{"formula": "CaPt₂Au₄", "sg": "I4/mmm", "xc": "r2SCAN meta-GGA", "Pt-site V_zz [×10²¹ V/m²]": -12.1, "EFG asymmetry parameter η at the Pt site": 0.00}
{"formula": "Al₅As₃S₃", "sg": "Pmm2", "xc": "r2SCAN meta-GGA", "remark": "signs depend on the cell's orientation", "ionic contribution to the Pockels coefficient r51 [pm/V]": 0.23, "ionic contribution to the Pockels coefficient r23 [pm/V]": -0.38, "ionic contribution to the Pockels coefficient r42 [pm/V]": -0.44, "ionic contribution to the Pockels coefficient r13 [pm/V]": 0.45, "ionic contribution to the Pockels coefficient r33 [pm/V]": 0.10}